formula, system, functional, remark, result
α-cristobalite SiO₂(101) surface with a single-silanol density of 4.9 nm⁻², "reaction O-Mn(C5H5)* + N2H4 → O-Mn(NHNH2)* + CpH (co-reactant's ligand exchange; following O-H* + MnCp2 → O-Mn(C5H5)* + CpH; the grafted Mn is bonded to one O and one OH of the surface), lateral cell area of 1.63 nm²", HSE06-D3(BJ)//r²SCAN+rVV10, not checked against measurements; other bonds change too; the reference surface isn't in its lowest form, "reaction energy (from the separated reactants to the separated products) 0.42 eV; reaction energy (from the separated reactants to the adsorbed products, before desorption) -0.44 eV; desorption energy of the gaseous product 0.86 eV"
reaction Ru(EtCp)2* + H* → Ru(EtCp)* + EtCpH* on Ru(10-11), EtCpH: 1-ethylcyclopentadiene, rev-vdW-DF2, this method puts whole depositions too far uphill, reaction energy (each species adsorbed separately) -2.36 eV